Within r²SCAN, CuSi15N32 (space group #148) (remark: the magnetic order is undecided) is found to have a maximum magnetic moment on an individual atom of 0.44 μ_B, a magnetisation μ0M of 0.03 T and an energy gain of the FM state over the most stable alternative spin configuration of 3 meV per magnetic atom. GdCu4Au (space group #216) was studied in r²SCAN (remark: the magnetic order is undecided), where its maximum magnetic moment on an individual atom equals 7.06 μ_B, its magnetisation μ0M equals 0.95 T, its unsigned degree of spin polarisation at EF equals 29 % and its energy gain of the FM state over the most stable alternative spin configuration equals 0.0 meV per magnetic atom. cerium tetraboride (CeB4) (space group #127) was studied in r²SCAN, where its maximum magnetic moment on an individual atom equals 0.22 μ_B, its magnetisation μ0M equals 0.06 T and its unsigned degree of spin polarisation at EF equals 30 %. gamma-trititanium pentoxide (space group #15) was studied in r²SCAN, where its maximum magnetic moment on an individual atom equals 0.51 μ_B, its magnetisation μ0M equals 0.27 T, its unsigned degree of spin polarisation at EF equals 94 % and its energy gain of the FM state over the most stable alternative spin configuration equals 4 meV per magnetic atom. Within r²SCAN, Co7Pd24As (space group Pm-3m) is found to have a maximum magnetic moment on an individual atom of 2.33 μ_B, a magnetisation μ0M of 0.56 T, an unsigned degree of spin polarisation at EF of 53 % and an energy gain of the FM state over the most stable alternative spin configuration of 13 meV per magnetic atom. Within r²SCAN, Mn5Si3O12 (space group #15) (remark: the magnetic order is undecided) is found to have a maximum magnetic moment on an individual atom of 4.34 μ_B and a magnetisation μ0M of 1.30 T. Within r²SCAN, CrCo6Ga5 (space group #65) is found to have a maximum magnetic moment on an individual atom of 2.28 μ_B, a magnetisation μ0M of 0.00 T, an unsigned degree of spin polarisation at EF of 0.00 % and an energy gain of the FM state over the most stable alternative spin configuration of -9 meV per magnetic atom. Within r²SCAN, NbPd15Se32 (space group P1) is found to have a maximum magnetic moment on an individual atom of 0.59 μ_B, a magnetisation μ0M of 0.00 T, an unsigned degree of spin polarisation at EF of 0.00 % and an energy gain of the FM state over the most stable alternative spin configuration of -4 meV per magnetic atom. Nd2CuSnO6 (space group #11) was studied in r²SCAN (remark: 4f moments left out), where its maximum magnetic moment on an individual atom equals 0.54 μ_B, its magnetisation μ0M equals 0.00 T and its energy gain of the FM state over the most stable alternative spin configuration equals -108 meV per magnetic atom. Within r²SCAN, Co4Al5Si (space group P3m1) (remark: the magnetic order is undecided) is found to have a maximum magnetic moment on an individual atom of 0.39 μ_B, a magnetisation μ0M of 0.10 T, an unsigned degree of spin polarisation at EF of 24 % and an energy gain of the FM state over the most stable alternative spin configuration of 1 meV per magnetic atom. Within r²SCAN, Ti2MnCo5B2 (space group #127) is found to have a maximum magnetic moment on an individual atom of 3.32 μ_B, a magnetisation μ0M of 0.60 T, an unsigned degree of spin polarisation at EF of 56 % and an energy gain of the FM state over the most stable alternative spin configuration of 11 meV per magnetic atom. Within r²SCAN, AgNiPd2O6 (space group Cmmm) is found to have a maximum magnetic moment on an individual atom of 0.34 μ_B, a magnetisation μ0M of 0.00 T, an unsigned degree of spin polarisation at EF of 0.00 % and an energy gain of the FM state over the most stable alternative spin configuration of -14 meV per magnetic atom. Within r²SCAN, FeCo2Sn3 (space group #51) is found to have a maximum magnetic moment on an individual atom of 2.66 μ_B, a magnetisation μ0M of 0.00 T and an unsigned degree of spin polarisation at EF of 0.00 %. LiNi3Ga (space group #62) was studied in r²SCAN (remark: the magnetic order is undecided), where its maximum magnetic moment on an individual atom equals 0.15 μ_B, its magnetisation μ0M equals 0.06 T, its unsigned degree of spin polarisation at EF equals 4 % and its energy gain of the FM state over the most stable alternative spin configuration equals 1 meV per magnetic atom. CaFe5As3 (space group #11) was studied in r²SCAN, where its maximum magnetic moment on an individual atom equals 3.15 μ_B, its magnetisation μ0M equals 0.31 T, its unsigned degree of spin polarisation at EF equals 14 % and its energy gain of the FM state over the most stable alternative spin configuration equals -57 meV per magnetic atom. La8Ga7CrO24 (space group #2) was studied in HSE, where its maximum magnetic moment on an individual atom equals 2.42 μ_B, its magnetisation μ0M equals 0.07 T and its energy gain of the FM state over the most stable alternative spin configuration equals 0.0 meV per magnetic atom.